Relaxed structures from a DFT study of the reaction HCHO* → HCO* + H* on Mo(110) precovered with 8.9 Cl per nm²

They can include metastable forms and reference structures, such as a clean host or a free molecule. Learned potentials proposed many of the starting structures, and made any amorphous part.

A slab (Cl10Mo64), relaxed in rev-vdW-DF2 with the first 32 atoms held:
74
Lattice="10.9074 0 0 -3.6358 10.2836 0 0 0 22.5" pbc="T T F"
Mo 0 0 6
Mo 2.727 0 6
Mo 5.454 0 6
Mo 8.181 0 6
Mo -0.909 2.571 6
Mo 1.818 2.571 6
Mo 4.545 2.571 6
Mo 7.272 2.571 6
Mo -1.818 5.142 6
Mo 0.909 5.142 6
Mo 3.636 5.142 6
Mo 6.363 5.142 6
Mo -2.727 7.713 6
Mo 0 7.713 6
Mo 2.727 7.713 6
Mo 5.454 7.713 6
Mo 0.909 1.285 8.226
Mo 3.636 1.285 8.226
Mo 6.363 1.285 8.226
Mo 9.089 1.285 8.226
Mo 0 3.856 8.226
Mo 2.727 3.856 8.226
Mo 5.454 3.856 8.226
Mo 8.181 3.856 8.226
Mo -0.909 6.427 8.226
Mo 1.818 6.427 8.226
Mo 4.545 6.427 8.226
Mo 7.272 6.427 8.226
Mo -1.818 8.998 8.226
Mo 0.909 8.998 8.226
Mo 3.636 8.998 8.226
Mo 6.363 8.998 8.226
Mo 5.459 0.003 10.424
Mo -0.899 2.574 10.409
Mo 7.269 2.573 10.441
Mo 9.089 5.136 10.424
Mo 0.921 5.155 10.399
Mo 0.002 7.711 10.426
Mo 2.718 7.696 10.399
Mo 4.545 10.273 10.409
Mo 1.811 2.561 10.462
Mo 4.54 2.573 10.536
Mo 3.638 5.14 10.451
Mo 6.359 5.146 10.535
Mo 5.46 7.722 10.462
Mo -3.634 10.282 10.502
Mo 2.709 0.009 10.553
Mo 8.166 7.726 10.553
Mo 9.096 1.282 12.521
Mo 0.014 3.859 12.517
Mo 1.821 6.425 12.517
Mo 3.637 8.984 12.516
Mo 3.657 1.272 12.647
Mo -0.863 6.35 12.647
Mo 7.29 6.412 12.647
Mo -1.775 8.968 12.645
Mo 0.997 8.98 12.647
Mo 6.371 1.292 12.663
Mo 8.176 3.846 12.661
Mo 2.642 3.875 12.674
Mo 5.441 3.866 12.659
Mo 4.499 6.501 12.675
Mo 0.855 1.32 12.84
Mo 6.311 9.038 12.839
Cl -0.67 2.543 14.542
Cl 4.037 4.858 14.544
Cl -0.304 7.928 14.528
Cl 4.644 10.074 14.541
Cl 4.972 0.302 14.575
Cl 2.453 2.211 14.607
Cl 6.729 2.956 14.604
Cl 8.644 5.494 14.574
Cl 6.003 7.236 14.608
Cl -2.966 9.81 14.65
